Computed values

compound  case  method  remark  (+1/-1) charge transition level above the VBM of In0.5Ga0.5As [eV]
As vacancy near the interface of Al2O3 on cation-terminated In0.5Ga0.5As(001)  7.9 Å in from the Al2O3-covered, cation-terminated bottom (001) surface of In0.5Ga0.5As, interface 2, site coordinated to 2 Ga and 2 In  TASK  one site in one model; the same calculation in HSE06 missed its lab check  0.61